Computed values

1. full-Heusler LiRhGa2, Fuchs–Sondheimer p = 0, no grain-boundary scattering, averaged over orientations: r2SCAN + spin-orbit coupling + a Boltzmann size-effect model (remark: not checked against measurements; its bulk resistivity comes from a calculation that missed its lab check) resistivity of a 5 nm wide square wire at 295 K 32.7 μΩ·cm, resistivity of a 10 nm wide square wire at 295 K 24.5 μΩ·cm, resistivity of a 20 nm wide square wire at 295 K 20.5 μΩ·cm, resistivity of a 50 nm wide square wire at 295 K 18.3 μΩ·cm